DFT results

hybrid DFT (HSE06) gives F on O's site next to a vacancy of La in hexagonal La2O3 (P-3m1) (charge -3, spin 1/2, on the O site with 4 La at a mean 2.39 Å, about Cs symmetry, nucleus: La with 7 O at 2.32 to 2.72 Å, 6.75 Å from the atom with the most spin) (remark: hardly checked against measurements for such a metal; the orbital term is left out, and may be large; the isotropic part lacks core polarization) a ¹³⁹La isotropic hyperfine coupling constant of 16.9 MHz and an axial component T of the ¹³⁹La A-tensor (A∥ = a_iso + 2T) of -0.33 MHz.